Calculated properties

At the HSE06 level, a Ga dangling bond (backed by three N) with added H near the interface of Al2SiO5 on GaN(0001) (0.8 Å into the GaN from interface 1, the Ga face, (0001), of GaN against Al2SiO5) (remark: one site in one model) shows a net spin polarization N↑ − N↓ in charge state 0 of 0.00 μB.

According to optB88-vdW on rev-vdW-DF2 geometries, an ordered monolayer of the carboxylic acid C19H38O2 (R-COOH → RCOO* + ½ H2, R = octadecyl) on bare Re(0001) (5.08 molecules per nm², 1 per cell) (remark: not checked against measurements; noisy by about 0.05 eV) has a substrate work function before coating of 5.25 eV.